DFT results

LAK ΔSCF on r2SCAN geometries predicts that an O atom (neighbours Ga at 1.98 Å (which has 5 O), In at 2.08 Å (4 O), In at 2.16 Å (6 O), In at 2.32 Å (7 O); 4.0 Å from the defect) at an O vacancy (charge +2; the missing O was bonded to 1 In, 2 Ga and 1 Zn; nearest metals Ga at 2.2 Å, Ga at 2.2 Å, In at 2.3 Å, Zn at 2.7 Å and In at 3.3 Å) in amorphous InGaZnO4 (remark: not checked against measurements; a learned potential made the glass; without the cell's charged background, about 0.2 eV higher per unit of positive charge) has a core-level O 1s binding-energy shift (relative to its element's mean in the defect-free film) of -0.22 eV.